DFT results

At the r²SCAN level, ThIr2Zn2 (space group P4/mmm) shows an Im ε_inter at ħω = 0.5 eV of 49, an Im ε_inter at ħω = 0.75 eV of 31, an Im ε_inter at ħω = 1 eV of 20, an Im ε_inter at ħω = 1.25 eV of 20, an Im ε_inter at ħω = 1.5 eV of 26 and an Im ε_inter at ħω = 2 eV of 31.

At the r²SCAN level, MgZrIn6 (space group P4/mmm) shows an Im ε_inter at ħω = 3 eV of 17 and an Im ε_inter at ħω = 5 eV of 3.7.

According to r²SCAN, Co5Ni (space group Cmmm) has an Im ε_inter at ħω = 3 eV of 17 and an Im ε_inter at ħω = 5 eV of 3.9.

According to r²SCAN, TaRhPt2 (space group Amm2) has an Im ε_inter at ħω = 0.5 eV of 40, an Im ε_inter at ħω = 0.75 eV of 34, an Im ε_inter at ħω = 1 eV of 34, an Im ε_inter at ħω = 1.25 eV of 33, an Im ε_inter at ħω = 1.5 eV of 29 and an Im ε_inter at ħω = 2 eV of 33.

At the r²SCAN level, CaZr4S8 (space group C2/m) shows an Im ε_inter at ħω = 0.5 eV of 2.1, an Im ε_inter at ħω = 0.75 eV of 1.0, an Im ε_inter at ħω = 1 eV of 0.42, an Im ε_inter at ħω = 1.25 eV of 0.16, an Im ε_inter at ħω = 1.5 eV of 0.17 and an Im ε_inter at ħω = 2 eV of 0.18.

At the r²SCAN+rVV10 level, Sr3Mg2Bi4 (space group C2/m) shows an Im ε_inter at ħω = 3 eV of 14 and an Im ε_inter at ħω = 5 eV of 7.1.

At the r²SCAN level, Co5Ir (space group Cmmm) shows an Im ε_inter at ħω = 3 eV of 19 and an Im ε_inter at ħω = 5 eV of 5.7.

According to r²SCAN, Ni3Ga2 (space group R-3m) has an Im ε_inter at ħω = 0.5 eV of 60, an Im ε_inter at ħω = 0.75 eV of 37, an Im ε_inter at ħω = 1 eV of 35, an Im ε_inter at ħω = 1.25 eV of 24, an Im ε_inter at ħω = 1.5 eV of 19 and an Im ε_inter at ħω = 2 eV of 11.

At the r²SCAN+rVV10 level, Ba3Sc2Bi4 (space group C2/m) shows an Im ε_inter at ħω = 0.5 eV of 2.3, an Im ε_inter at ħω = 0.75 eV of 2.7, an Im ε_inter at ħω = 1 eV of 4.3, an Im ε_inter at ħω = 1.25 eV of 6.4, an Im ε_inter at ħω = 1.5 eV of 7.9 and an Im ε_inter at ħω = 2 eV of 9.0.

At the r²SCAN level, Ag4InP10 (space group R3m) shows an Im ε_inter at ħω = 0.5 eV of 6.6, an Im ε_inter at ħω = 0.75 eV of 3.7, an Im ε_inter at ħω = 1 eV of 2.4, an Im ε_inter at ħω = 1.25 eV of 1.7, an Im ε_inter at ħω = 1.5 eV of 2.0 and an Im ε_inter at ħω = 2 eV of 5.6.

At the r²SCAN level, Ta2NiIr (space group I4/mmm) shows an Im ε_inter at ħω = 3 eV of 16 and an Im ε_inter at ħω = 5 eV of 11.

According to r²SCAN, Pd4AuSe (space group C2/c) has an Im ε_inter at ħω = 0.5 eV of 83, an Im ε_inter at ħω = 0.75 eV of 56, an Im ε_inter at ħω = 1 eV of 41, an Im ε_inter at ħω = 1.25 eV of 33, an Im ε_inter at ħω = 1.5 eV of 27 and an Im ε_inter at ħω = 2 eV of 19.

According to r²SCAN, Nb2AlB6 (space group P6/mmm) has an Im ε_inter at ħω = 3 eV of 16 and an Im ε_inter at ħω = 5 eV of 9.7.

According to r²SCAN, Nb3Rh3Ir2 (space group Pmmm) has an Im ε_inter at ħω = 0.5 eV of 56, an Im ε_inter at ħω = 0.75 eV of 52, an Im ε_inter at ħω = 1 eV of 41, an Im ε_inter at ħω = 1.25 eV of 44, an Im ε_inter at ħω = 1.5 eV of 48 and an Im ε_inter at ħω = 2 eV of 37.

At the r²SCAN level, CaRh4As12 (space group Im-3) shows an Im ε_inter at ħω = 0.5 eV of 40, an Im ε_inter at ħω = 0.75 eV of 17, an Im ε_inter at ħω = 1 eV of 8.2, an Im ε_inter at ħω = 1.25 eV of 4.9, an Im ε_inter at ħω = 1.5 eV of 4.5 and an Im ε_inter at ħω = 2 eV of 13.

According to r²SCAN+rVV10, Cu2ZnGeTe4 (space group I-42m) has an Im ε_inter at ħω = 0.5 eV of 3.9, an Im ε_inter at ħω = 0.75 eV of 6.4, an Im ε_inter at ħω = 1 eV of 11, an Im ε_inter at ħω = 1.25 eV of 9.2, an Im ε_inter at ħω = 1.5 eV of 6.8 and an Im ε_inter at ħω = 2 eV of 4.1.

At the r²SCAN level, Sr2NiAuSn4 (space group Amm2) shows an Im ε_inter at ħω = 0.5 eV of 40, an Im ε_inter at ħω = 0.75 eV of 28, an Im ε_inter at ħω = 1 eV of 18, an Im ε_inter at ħω = 1.25 eV of 15, an Im ε_inter at ħω = 1.5 eV of 15 and an Im ε_inter at ħω = 2 eV of 15.

At the r²SCAN level, Ti5NiPd4 (space group P4/mmm) shows an Im ε_inter at ħω = 0.5 eV of 91, an Im ε_inter at ħω = 0.75 eV of 49, an Im ε_inter at ħω = 1 eV of 34, an Im ε_inter at ħω = 1.25 eV of 28, an Im ε_inter at ħω = 1.5 eV of 21 and an Im ε_inter at ħω = 2 eV of 15.

At the r²SCAN level, SrMgSi2 (space group Pnma) shows an Im ε_inter at ħω = 3 eV of 18 and an Im ε_inter at ħω = 5 eV of 7.6.

According to r²SCAN, Y6GeC2Se3 (space group C2/m) has an Im ε_inter at ħω = 3 eV of 6.2 and an Im ε_inter at ħω = 5 eV of 7.3.

According to r²SCAN, Sr2Pd4AuSn3 (space group P-4m2) has an Im ε_inter at ħω = 0.5 eV of 70, an Im ε_inter at ħω = 0.75 eV of 45, an Im ε_inter at ħω = 1 eV of 28, an Im ε_inter at ħω = 1.25 eV of 20, an Im ε_inter at ħω = 1.5 eV of 14 and an Im ε_inter at ħω = 2 eV of 8.1.

According to r²SCAN, TbH3 (space group P-3c1) has an Im ε_inter at ħω = 3 eV of 7.0 and an Im ε_inter at ħω = 5 eV of 6.2.

According to r²SCAN, Sr3Zn2Ga3 (space group Cmcm) has an Im ε_inter at ħω = 3 eV of 10 and an Im ε_inter at ħω = 5 eV of 3.9.

According to r²SCAN+rVV10, Ba2NiRh (space group R3m) has an Im ε_inter at ħω = 0.5 eV of 15, an Im ε_inter at ħω = 0.75 eV of 23, an Im ε_inter at ħω = 1 eV of 26, an Im ε_inter at ħω = 1.25 eV of 24, an Im ε_inter at ħω = 1.5 eV of 18 and an Im ε_inter at ħω = 2 eV of 12.